Simulation summary

At the rev-vdW-DF2 level, the Si-terminated NiSi$_{2}$(111) surface with one Si atom at 3.0 Å depth replaced by Ag shows a Δz of Ag from the topmost clean-surface atoms (positive outward) of -2.95 Å, an off-site relaxation distance of silver of 0.08 Å, a shortest Ag–Ni distance of 2.53 Å, a shortest Ag–Si distance of 2.67 Å, a QTAIM charge of Ag of -0.17 e and a maximum host-atom displacement of 0.33 Å.